Calculated properties

According to r2SCAN+rVV10, CsFeWCl7 [P42/mmc] has a formation energy of -1.4 eV/atom.
According to r²SCAN, MnCoB₄ [Pbam, No. 55] has a formation energy of -0.1 eV/atom.
According to r2SCANh, delafossite CuTaN₂ [R3̄m, No. 166] has a formation energy of -0.7 eV/atom.
According to r2SCAN+rVV10, RbNbO₃ [I4̄3m, No. 217] has a formation energy of -2.8 eV/atom.
At the r2SCAN+rVV10 level, Na₂Te₂O₅ [C2/c, No. 15] shows a formation energy of -1.5 eV/atom.
According to r²SCAN, Sr₂TaMoO₆ [P4/mbm, No. 127] has a formation energy of -3.0 eV/atom.
According to r2SCAN+rVV10, BaReO₃Cl₃ [Cc, No. 9] has a formation energy of -2.0 eV/atom.
At the r2SCAN+rVV10 level, LiAgB₂O₄ [P2₁, No. 4] shows a formation energy of -2.1 eV/atom.
According to r2SCAN+rVV10, Sr₂CuFeO₆ [Fm3̄m, No. 225] has a formation energy of -2.0 eV/atom.
At the r²SCAN level, KCu(NO₃)₂ [R3̄, No. 148] shows a formation energy of -0.7 eV/atom.
According to r²SCAN, LaBeB [P6̄m2, No. 187] has a formation energy of 0.0 eV/atom.
At the r2SCAN+rVV10 level, Tl₆SnI₁₀ [P3̄1c, No. 163] shows a formation energy of -0.6 eV/atom.
According to r²SCAN, CrVN₂ [P6₃/mmc, No. 194] has a formation energy of -1.0 eV/atom.
According to r2SCAN+rVV10, CsNbCl6 [R-3m] has a formation energy of -1.8 eV/atom.
According to r²SCAN, CaBi₃ [Pm3̄m, No. 221] has a formation energy of -0.4 eV/atom.
At the GGA-PBE level, Zr₃Al₄C₆ [R3̄m, No. 166] shows a formation energy of -0.4 eV/atom.
According to PBE0, InOOH-type ScO(OH) has a formation energy of -2.7 eV/atom. When ScO(OH) (orthorhombic) is measured, the formation enthalpy is -1093.3 kJ/mol, or -2.8328 eV/atom (298 K).
At the r2SCAN+U level, K2Ti4F13 [Fmmm] shows a formation energy of -3.5 eV/atom.
According to r²SCAN, Cs₂CoP₂ [Cmcm, No. 63] has a formation energy of -0.5 eV/atom.
According to r2SCAN+rVV10, half-Heusler YNiBi has a formation energy of -0.8 eV/atom.
At the r²SCAN level, Li₅SeS₂ [C2/m, No. 12] shows a formation energy of -1.3 eV/atom.
At the r²SCAN level, MgRh₂H₆ [I4/mmm, No. 139] shows a formation energy of -0.1 eV/atom.
According to r²SCAN, Ba₂SrFe₂O₆ [I4/mmm, No. 139] has a formation energy of -2.5 eV/atom.
According to r2SCAN+rVV10, AgBa₂IO₆ [I4/m, No. 87] has a formation energy of -1.7 eV/atom.
According to r²SCAN, Li3SmMg4 [I-42d] has a formation energy of 0.0 eV/atom.
At the r²SCAN level, LuCuMgS₃ [Cmcm, No. 63] shows a formation energy of -1.5 eV/atom.
At the r2SCAN+U level, MoF₃ [Fd3̄m, No. 227] shows a formation energy of -2.8 eV/atom.
According to r²SCAN, CsTlHfO₃ [Ama2, No. 40] has a formation energy of -2.4 eV/atom.
According to r2SCAN+rVV10, Cs₂CeAt₆ [I4/m, No. 87] has a formation energy of -1.3 eV/atom.
According to r²SCAN, CuCrO₄ [P6₄22, No. 181] has a formation energy of -1.4 eV/atom.
According to GGA-PBE, Li₂Ca₂Te₃ [R3̄m, No. 166] has a formation energy of -1.4 eV/atom.
According to r²SCAN, Na5Bi3O10 [C2/m] has a formation energy of -1.3 eV/atom.